formula; space group; case; functional; remark; result
a-InGaZnO₄ with 6.9 surface OH sites per nm²; -; "band of the Ga-O stretch of OH bonded to Ga (the higher in wavenumber of 2 such; one mode per cell) at the reacting site before the step O-ZrCl3* + H2O → O-ZrCl2(OH)* + HCl (earlier: ZrCl4 binds at O-H and loses Cl as HCl), A_cell = 1.2 nm²"; rev-vdW-DF2; "not checked against measurements; one small patch, and a learned potential made the glass; other bonds also changed, which the equation doesn't show"; infrared intensity (per cell, field normal to the surface) 4.3 km/mol
alpha-quartz GeO2; P3121; vacancy of O, net spin 0 μB at charge +2 and 1 μB at charge +1; r2SCAN; "one charge is never the lowest (negative U); such energies were too low in their lab check"; "vertical photoionization energy (electron release from charge +1) 4.03 eV; vertical emission energy if radiative (hole capture at charge +1) 0.19 eV"
uncovered (110) face of tantalum; -; "C atom (bonded to H and 2 C, and to 3 Ta of the surface; one of 2 alike) of intact adsorbed HfCp(NMe2)3, coverage 0.81 × 10¹⁴ cm⁻²"; PBEsol ΔSCF on r2SCAN+rVV10 geometries; "not checked against measurements; partly dissociated, with a bond stretched by over 18%"; core-level C 1s binding-energy shift (relative to C bonded to H, 2 C and Hf in gaseous HfCp(NMe2)3, after adding the adsorbate-free surface's work function) -0.23 eV
decomposition of adsorbed MoOBr to adsorbed MoBr and adsorbed O on the silicon-terminated (10-11) face of hexagonal MoSi₂; -; -; rev-vdW-DF2; this method puts whole depositions too far uphill; reaction energy (each species adsorbed separately) 0.04 eV
one Se atom on a free-standing trigonal prismatic (1H) WS₂ monolayer with one top-plane S atom removed; -; -; r2SCAN+rVV10; barely checked against measurements; energy relative to an adatom on the pristine sheet (at its deepest site) -3.97 eV
W on Si's site near the interface of pseudomorphic Si0.75Ge0.25 on Si(001); -; 2.1 Å into the Si0.75Ge0.25 from interface 1, at a site bonded to 4 Si, Fermi level at the VBM of Si0.75Ge0.25, against bcc W and Si; HISS; "one site in one model; a hybrid's energy for a metal is a doubtful reference; not checked against measurements"; "formation energy (charge 0) 3.94 eV; formation energy (charge -1) 5.05 eV"
Fe(110) (one adatom); -; reaction Fe* + Hhfac(g) → Fe(hfac)(g) + 0.5 H2(g) at the added Fe atom (originally bonded to 4 Fe), A = 1.44 nm² per surface cell; r2SCAN+rVV10; "not checked against measurements; another spin state is close in energy"; overall reaction energy per atom removed 2.15 eV
non-crystalline SiBCN with 8 atom % H (represented by Si₂₈B₂₄N₅₄C₈H₁₀); -; reaction Si-C + CH3OH → Si-OCH3 + H-C of one molecule with one Si-C bond, single typical site: bond length 1.9 Å, Si under attack with 3 N and 1 C neighbors, departing C with 2 B and 2 Si neighbors and angles to the bond of 99°, 107° and 119°; transition-state theory on r2SCAN+rVV10; "not checked against measurements; the glass is a bond-switching model; other bonds change too; this glass's gap and easiest reactions may be those of defects; the highest of 2 saddles; includes the molecule's move from another atom, where it may react more easily; no tunnelling or back reaction"; "log10 of the rate constant in s⁻¹ (once the molecule is beside the bond, 400 °C) -41.6; log10 of the rate constant in s⁻¹ (once the molecule is beside the bond, 900 °C) -18.7"
amorphous gallium zinc oxide with an atomic Ga:Zn ratio of 1:5; -; "O atom (bonded to 1 Ga and 3 Zn; 2.99 Å from the defect) at interstitial H (charge -1; as a hydroxyl; nearest metals Zn at 2.4 Å, Zn at 2.6 Å, Zn at 2.7 Å, Zn at 2.7 Å and Zn at 2.7 Å)"; HSE06 on r2SCAN geometries; "such values missed their lab check; a learned potential made the glass; metals trap two of the electrons, and in HSE06 such forms are almost never as stable as charge +1; includes a lasting rearrangement of the glass"; quadrupole coupling C_Q of ¹⁷O -3.63 MHz
aqueous HF/H₃O⁺ cleavage of the Ge–Ge bond in GeH₂(OH)–GeH₃, a cluster model for germanium; -; explicit solvation by 3 extra waters, 1 molar etchant in preassociated form, direct channel, not via an adduct; ωB97M-V/C-PCM//B3LYP-D4; "this method missed its lab check; ωB97M-V's barriers for Ge and SiGe are far above those from measured etch rates"; "Gibbs energy barrier at 25 °C (largest rise from the reactants or any minimum reached first) 177.8 kJ/mol; log10 of the Eyring rate per bond in s⁻¹ (25 °C, 1 mol/L of preassociated etchant) -18.4"
a-InGaZnO (In:Ga:Zn = 1:3:6); -; O atom (bonded to 2 In and 2 Zn at 2.08 to 2.14 Å), non-defective cell, melt-quench realization 6; HSE06 on r2SCAN geometries; "such values missed their lab check; a learned potential made the glass"; quadrupole coupling C_Q of ¹⁷O 3.58 MHz
Rh(C2H4)2 adsorbed on Al/Rh-terminated RhAl(110) precovered with 11.9 Al per nm²; -; 1.01 nm² cell; rev-vdW-DF2; -; "net Bader charge on the adsorbate -2.20 e; work function change on adsorption -0.41 eV; highest harmonic wavenumber of the adsorbate 3123 cm-1"
bare (010) facet of the β polymorph of Ga₂O₃; -; ordered monolayer of the alcohol C4H10O (R-OH → RO* + H*, R = butyl, H* on a surface anion); BEEF-vdW on rev-vdW-DF2 geometries; "not checked against measurements; the uncoated surface has a lower, rebuilt form; a small difference, which magnifies errors; at one density or more, includes a rearrangement of the surface"; "reaction energy per added molecule (on going from 1.46 to 2.91 per nm², negative if favourable) -1.1 eV; reaction energy per added molecule (on going from 2.91 to 4.37 per nm², negative if favourable) -1.2 eV"
amorphous gallium zinc oxide with an atomic Ga:Zn ratio of 1:1; -; "Zn atom (bonded to 4 O; 3.71 Å from the defect) at an O vacancy (charge 0; the missing O was bonded to 2 Ga and 1 Zn; nearest metals Ga at 1.7 Å, Zn at 1.9 Å, Ga at 2.9 Å, Ga at 3.0 Å and Ga at 3.6 Å)"; HSE06 on r2SCAN geometries; "such values missed their lab check; a learned potential made the glass; includes a lasting rearrangement of the glass"; quadrupole coupling C_Q of ⁶⁷Zn 21.3 MHz
hydroxylated anatase TiO₂(001) surface with a terminal OH density of 4.7 nm⁻²; -; "reaction O-Ti(OtBu)3* + H2O → O-Ti(OH)(OtBu)2* + tBuOH (co-reactant's ligand exchange; following O-H* + Ti(OtBu)4 → O-Ti(OtBu)3* + tBuOH; the grafted Ti is bonded to one O and one OH of the surface), lateral cell area of 1.28 nm²"; transition-state theory on HSE06-D3(BJ)//r2SCAN+rVV10; "r2SCAN+rVV10 missed its lab check on barriers; the products lie above the transition state"; "log10 of the rate of crossing the barrier in s⁻¹ (from the gas at 1 Torr, per free site, 100 °C) 3.7; log10 of the rate of crossing the barrier in s⁻¹ (from the gas at 1 Torr, per free site, 200 °C) 3.2; log10 of the rate of crossing the barrier in s⁻¹ (from the gas at 1 Torr, per free site, 300 °C) 2.9; log10 of the rate of crossing the barrier in s⁻¹ (from the gas at 1 Torr, per free site, 400 °C) 2.8; log10 of the rate constant of crossing the barrier in s⁻¹ (from the adsorbed state, 100 °C) 7.3; log10 of the rate constant of crossing the barrier in s⁻¹ (from the adsorbed state, 200 °C) 8.4"
Cl-terminated Si₀.₅Ge₀.₅(100)-(2×1) (one Cl per dimer atom); -; F atom (bonded to Si of the surface) of reacted NF3 (split into FN (on Ge and Si), F (on Si) and F (on Ge)), coverage 0.82 × 10¹⁴ cm⁻²; PBEsol ΔSCF on r2SCAN+rVV10 geometries; "not checked against measurements; one random arrangement of the alloy; other products may be lower"; core-level F 1s binding-energy shift (relative to F bonded to N in gaseous NF3) -3.39 eV
S substituting for Al at the Σ5 (310)[001] symmetric tilt grain boundary in θ-CuAl2; -; 1.1 at/nm² of solute; r2SCAN; "not checked against measurements; may include another fault beside the boundary"; segregation energy from the same sort of site in bulk CuAl2 (negative if bound) (most stable site) -1.02 eV
bare Ru(0001); -; band of the antisymmetric Mo-O stretch of O bonded to Mo and Ru (one mode per cell) at the reacting site before the step MoO2Cl* → MoO2* + Cl* (earlier: MoO2Cl2 dissociates at its bond to Cl), 1.0 nm² cell; PBEsol; -; mean length of the stretching bonds 1.782 Å
amorphous In-Ga-Zn oxide (In:Ga:Zn = 1:1:2); -; "In atom (bonded to 6 O; 3.90 Å from the defect) at an O vacancy (charge +2; the missing O was bonded to 2 In and 2 Zn; nearest metals Zn at 2.3 Å, In at 2.3 Å, In at 2.3 Å, Zn at 2.8 Å and Zn at 3.2 Å)"; HSE06 on r2SCAN geometries; "such values missed their lab check, which had only other elements; a learned potential made the glass"; quadrupole coupling C_Q of ¹¹⁵In -189 MHz
wurtzite AlN; -; Hf-Si pair (Hf_Al–Si_Al), charge +1, spin 1/2, about C1 symmetry, nucleus: N with 1 Si at 1.73 Å, 2 Al at 1.92 to 1.94 Å and 1 Hf at 2.13 Å, 2.13 Å from the atom with the most spin; r2SCAN on HSE06 geometries; sensitive to the k-mesh; "quadrupole coupling eQVzz/h of ¹⁴N -1.08 MHz; net spin on the atom (in its Voronoi cell) 0.062 electrons"
aqueous cleavage of the Si-Si bond of SiHF-Si on an edge of a ten-atom cage cut from silicon and capped with H, as on a (100) face (a cluster model of silicon) by acid hydrolysis with H3O⁺; -; associative attack at 1 molar etchant, with 3 more water molecules included explicitly; B3LYP-D4/C-PCM; "this method missed its lab check; probably too high, as the hydronium must stay beside the bond"; Gibbs energy rise at 25 °C (between the two points that set ωB97M-V's barrier) 166.4 kJ/mol
HfZrO4; Pc; Mn on Hf's site, polar orthorhombic phase, Hf and Zr in alternate (001) planes, charge 0, spin 3/2, about C1 symmetry, nucleus: O with 1 Mn at 2.00 Å, 1 Hf at 2.13 Å and 2 Zr at 2.13 to 2.31 Å, 2.0 Å from the atom with the most spin; r2SCAN on HSE06 geometries; in a test radical the isotropic part was over 25% off the all-electron value; "isotropic ¹⁷O hyperfine coupling a 0.08 MHz; axial ¹⁷O hyperfine coupling b (A∥ = a + 2b) 1.91 MHz"
H₂O₂-mediated oxidation of the silicon model compound SiH(SiH₃)₂–H at the Si–H bond in aqueous solution; -; single-step oxidation, etchant concentration 1 mol L⁻¹, no added explicit H2O; B3LYP-D4/C-PCM; this method missed its lab check; Gibbs energy rise at 25 °C (between the two points that set ωB97M-V's barrier) 168.1 kJ/mol
α-Al₂O₃(0001) (hydroxylated, bridging OH: 15.3 nm⁻²); -; band of the Mo-O stretch of OH bonded to Mo (one mode per cell) at the reacting site after the step O-MoCl4* + H2O → O-MoCl3(OH)* + HCl (earlier: MoCl5 binds at O-H and loses Cl as HCl), A_cell = 1.4 nm²; PBEsol; "not checked against measurements; the product may have lower forms; less sure, as it couples to atoms that were held"; infrared intensity (per cell, field normal to the surface) 0.3 km/mol
Al; Fm-3m, no. 225; random distribution of Rh on the Al sublattice, c = 2.9/100 per lattice site; PBEsol; -; "shortest distance from Rh to the nearest Rh 3.07 Å; shortest distance from Rh to the nearest Al 2.64 Å; shortest distance from Al to the nearest Al 2.64 Å"
fluorinated m-ZrO₂(-111) slab with F coverage of 18.0 nm⁻²; -; recoil ejection of F from the surface, F recoil perpendicular to and away from the surface, site 0.86 Å below the outermost atom, 2 F–Zr surface bonds, cell area 1.33 nm², 0 K; r2SCAN molecular dynamics; not checked against measurements; "outward kinetic energy left to the F once it has escaped (estimated after a recoil of 8.146 eV) 0.46 eV; outward kinetic energy left to the F once it has escaped (estimated after a recoil of 9.932 eV) 2.33 eV"
fluorinated monoclinic HfO₂(-111) with a surface F density of 18.3 × 10¹⁴ cm⁻²; -; "C atom (bonded to 3 H and N; one of 6 alike) of intact adsorbed ZrCp(NMe2)3, coverage 0.76 × 10¹⁴ cm⁻²"; r2SCAN ΔSCF on r2SCAN+rVV10 geometries; "its lab check passed, but had no case like this; the surface is metastable, as it has a lower form; partly dissociated, with a bond stretched by over 18%; a bond of the surface opens"; core-level C 1s binding energy (from the vacuum level of the adsorbate-free surface, calibrated to one measured line) 292.21 eV
OH-terminated α-cristobalite SiO₂(101) with 4.9 single Si-OH groups per nm²; -; "band of the bend of OH bonded to Si (mixed with the Si-O stretch of OH bonded to Si; motion of the slab's own bonds; 5 modes per cell) at the reacting site after the step O-SiMe3* + BCl3 → O-BCl2* + SiMe3Cl (earlier: SiMe3(NMe2) binds at O-H and loses NMe2 as HNMe2), A_cell = 1.6 nm²"; PBEsol; "such values missed their lab check in r2SCAN+rVV10; the product may have lower forms"; harmonic wavenumber (intensity-weighted mean) 871 cm-1
reaction Hf(N(CH3)2)3(NH3)* → Hf(N(CH3)2)3(NH2)* + H* on Hf/N-terminated HfN(100); -; -; harmonic transition-state theory on rev-vdW-DF2; "this method missed its lab check on barriers; the barrier may be too low, as DFT didn't follow the whole path"; "log10 of the forward rate constant in s⁻¹ (200 °C) 9.6; log10 of the forward rate constant in s⁻¹ (300 °C) 10.0; log10 of the forward rate constant in s⁻¹ (400 °C) 10.3; log10 of the backward rate constant in s⁻¹ (300 °C, per site at unit coverages) -6.7"
stibnite Sb₂S₃; -; substitutional Pd impurity at the Sb site, Wyckoff position 4c, coordinated by 5 S at an average distance of 2.70 Å; r2SCAN+rVV10; -; "distance from the Pd atom to its nearest neighbour, S (charge -3) 2.29 Å; displacement of the Pd atom from the lattice site (charge -3) 1.53 Å"
unpassivated Ge(100) p(2×2) surface with buckled dimers; -; reaction MeOH → OMe* + H* (dissociative adsorption), lateral cell area of 1.28 nm²; transition-state theory on r2SCAN+rVV10; this method missed its lab check on barriers; "log10 of the rate of crossing the barrier in s⁻¹ (from the gas at 1 Torr, per free site, 100 °C) 2.8; log10 of the rate of crossing the barrier in s⁻¹ (from the gas at 1 Torr, per free site, 200 °C) 2.4; log10 of the rate of crossing the barrier in s⁻¹ (from the gas at 1 Torr, per free site, 300 °C) 2.1; log10 of the rate of crossing the barrier in s⁻¹ (from the gas at 1 Torr, per free site, 400 °C) 2.0; log10 of the rate constant of crossing the barrier in s⁻¹ (from the adsorbed state, 100 °C) 3.4; log10 of the rate constant of crossing the barrier in s⁻¹ (from the adsorbed state, 200 °C) 5.3"
(001)-oriented polar orthorhombic ZrO₂ (space group Pca2_1) between short-circuited (110)-oriented tungsten electrodes; -; 8 cation planes thick, electrodes of bcc tungsten strained to match the film, sharp single-domain model, polarization counted from cubic fluorite, 1/2 O removed and 1/2 N added for every outermost cation at the top interface, polarized toward the top interface; PBEsol on r2SCAN+rVV10 geometries; not checked against measurements; out-of-plane electric field in the film (negative if it opposes the polarization) -0.9 MV/cm